Computed values

According to RPBE ΔSCF on r2SCAN+rVV10 geometries, an N atom (bonded to 2 C and Hf, and to Rh of the surface; one of 2 alike) of intact adsorbed HfCp(NMe2)3 on bare Rh(111) slab (coverage = 1.01/nm2) (remark: its lab check passed, but had no case like this; partly dissociated, with a bond stretched by over 18%) has a core-level N 1s binding energy (from the Fermi level, calibrated to one measured line) of 398.65 eV.
At the LAK on r2SCAN geometries level, an O atom (bonded to 2 In, 1 Ga and 1 Zn; 3.88 Å from the defect) at interstitial H (charge -1; as H on metal; nearest metals In at 1.8 Å, Ga at 2.3 Å, In at 2.9 Å, In at 2.9 Å and In at 3.7 Å) in non-crystalline In–Ga–Zn oxide with [In]:[Ga]:[Zn] = 10:1:1 (remark: such values missed their lab check; a learned potential made the glass; usually not the lowest form at this charge) shows a quadrupole coupling C_Q of ¹⁷O of -3.26 MHz.
According to r2SCAN, interstitial H near the interface of GeO2 on Ge(001) (0.3 Å into the amorphous GeO2 from interface 2, bonded to 1 O at charge +1, bonded to 1 O at charge -1, Fermi level at the VBM of Ge, against H2 molecules) (remark: one site in one model; includes a wider rearrangement of the stack; the H stays a proton, with its electrons on the stack's own atoms; not checked against measurements) has a formation energy (charge -1) of 0.98 eV.
According to rev-vdW-DF2, solid Cu(C8H23Si3)(C11H20N2) (C8H23Si3 has SMILES CC[Si-]([Si](C)(C)C)[Si](C)(C)C, C11H20N2 has SMILES CC(C)(C)n1[c-][n+](C(C)(C)C)cc1) (molecular crystal, space group P-1, 2 formula units per primitive cell) has a mean Cu-C bond length of 1.932 Å, a mean Cu-Si bond length of 2.274 Å, a shortest intermolecular H-H contact of 2.05 Å, a shortest intermolecular C-H contact of 2.68 Å, a shortest intermolecular Si-H contact of 3.20 Å and a shortest intermolecular Cu-C contact of 3.73 Å.
According to r2SCAN+rVV10, a surface O atom (bonded to Si, and to V of the adsorbate; 0.1 Å above the adsorbate-free surface's top heavy atom) beside the adsorbed product of the step O-VOCl2* + NH3 → O-VOCl(NH2)* + HCl (earlier: VOCl3 binds at O-H and loses Cl as HCl) on SiO2(101) (α-cristobalite, single SiOH: 4.9 nm⁻²) (coverage = 0.61/nm2) (remark: the product may have lower forms) has a bond length O-Si of 1.63 Å and a bond length O-V (to the adsorbate) of 1.75 Å.
At the DD-PBE0 on HSE06 geometries level, the La–S complex (La_Hf–S_O) in baddeleyite-type hafnium oxide (charge 0, spin 1/2, on the O site with 3 Hf at a mean 2.08 Å, about C1 symmetry, nucleus: O with 3 Hf at 2.10 to 2.15 Å, 2.55 Å from the atom with the most spin) (remark: this charge is never the stable one; the sign means little, as η is near 1) shows a quadrupole coupling eQVzz/h of ¹⁷O of 1.46 MHz.
At the r2SCAN+rVV10 level, the reaction GaEt3 → GaEt2* + Et* (dissociative adsorption) on bare Si(100), with buckled dimers (p(2×2)) (1.18 nm² cell) (remark: this method missed its lab check on barriers; no saddle was found; the barrier from the intact adsorbed state is unknown) shows an activation barrier (from the start of the path) of 0.00 eV.
According to transition-state theory with Eckart tunneling on PBE0-D3(BJ)//ωB97X-D3(BJ), the ligand-exchange channel of the gas-phase W(CH3)6 + SiH3N(CH3)2 reaction leading to W(N(CH3)2)(CH3)5 + SiH3CH3 (remark: not checked against measurements) has a log10 of the rate constant in cm³ molecule⁻¹ s⁻¹ (100 °C, high-pressure limit) of -39.6, a log10 of the rate constant in cm³ molecule⁻¹ s⁻¹ (200 °C, high-pressure limit) of -35.2, a log10 of the rate constant in cm³ molecule⁻¹ s⁻¹ (300 °C, high-pressure limit) of -32.2 and a log10 of the rate constant in cm³ molecule⁻¹ s⁻¹ (400 °C, high-pressure limit) of -30.2.
At the HSE06 level, the C–W complex (C_O–W_Hf) in ordered Hf0.5Zr0.5O2 in Pc, No. 7 (ordered alloy, ground-state structure in each charge state) (remark: not checked against measurements) shows a lowest principal value of the elastic dipole (positive if it expands the crystal) (charge 0) of -4.6 eV, a middle principal value of the elastic dipole (positive if it expands the crystal) (charge 0) of -0.9 eV and a highest principal value of the elastic dipole (positive if it expands the crystal) (charge 0) of 3.7 eV.
According to PBEsol ΔSCF on r2SCAN+rVV10 geometries, a surface Si atom (bonded to 3 N, and to Cl of the adsorbate; 0.3 Å above the adsorbate-free surface's top heavy atom; one of 2 alike) beside intact adsorbed BCl3 on bare (10-10) face of beta-Si3N4 (coverage = 0.76/nm2) (remark: its lab check passed, but had no case like this; at best metastable, as a reacted form is lower; a bond of the surface opens) has a core-level Si 2p3/2 binding energy (from the vacuum level of the adsorbate-free surface, calibrated to one measured line) of 108.60 eV and a core-level Si 2p3/2 binding-energy shift (relative to the substrate's own line) of 1.32 eV.
At the r2SCAN+rVV10//rev-vdW-DF2 level, the reaction SiI3OCH(CH3)2* → SiI2OCH(CH3)2* + I* on Si/Ti-terminated Ti5Si3(0001) (remark: not checked against measurements; run without spin, with rev-vdW-DF2's change with spin added; the program warned about an electronic state; an adsorbate has partly split) shows a reaction energy (each species adsorbed separately) of -2.58 eV.
According to r2SCAN with HSE06 band edges, vanadium incorporated on the Mg sublattice in normal spinel magnesium aluminate (remark: a further charge may be stable; this method missed its lab check) has a highest stable charge of 3 e.